Simulation summary

a-InGaO (In:Ga = 1:1), O atom (neighbours In at 2.11 Å (which has 4 O), In at 2.11 Å (6 O), In at 2.12 Å (6 O); 2.83 Å from the defect) at an O vacancy holding one H (charge -1; as H on metal; the missing O was bonded to 2 In and 1 Ga; nearest metals In at 1.8 Å, In at 2.1 Å, Ga at 2.1 Å, In at 3.7 Å and Ga at 3.7 Å) / LAK on r2SCAN geometries (remark: such values missed their lab check; a learned potential made the glass; metals trap two of the electrons, and in HSE06 such forms are almost never as stable as charge +1) / ¹⁷O quadrupole coupling C_Q (eQV_zz/h) 3.95 MHz / quadrupole asymmetry parameter η 0.57